{"compound": "reaction Al(Me-amd)* → Al* + Me-amd* on Al-terminated Ni2Al3(10-11)", "system": "Me-amd: N,N'-dimethylacetamidinate", "method": "rev-vdW-DF2", "r(Al···N) of the scissile bond in the transition structure [Å]": 3.31, "ν_imag of the transition state (magnitude, slab frozen) [cm-1]": 107, "Q_ads^TS (Bader, net) [e]": -2.38, "ΔE_ZPE‡ for the forward reaction [eV]": -0.04}